Computed values

SevenNet-0+D3(BJ) (machine-learned potential) run on C2H12F6N6Ti (No. 12) finished: B_0 = 22 GPa
PET-OMat-S (machine-learned potential) run on Al3Ga4NAs6 (No. 160) finished: B_0 = 66 GPa
HSE06 run on VNiSi (Pnma) finished: B_0 = 215 GPa
MACE-MPA-0 (machine-learned potential) run on RbLuTe2 (P63/mmc) finished: B_0 = 27 GPa
r2SCAN run on pyrite-type PbO2 (Pa-3) finished: B_0 = 161 GPa [lab value: PbO2 (P42/mnm): bulk modulus 170 GPa]
PBEsol run on Mo6C5 (No. 12) finished: B_0 = 221 GPa
MACE-MPA-0 (machine-learned potential) run on Al3Rh4Sc (No. 166), at the lattice parameters of ScRh4Ga3 finished: B_0 = 168 GPa
rev-vdW-DF2 run on SnTiBr6 (C2/m) finished: B_0 = 20 GPa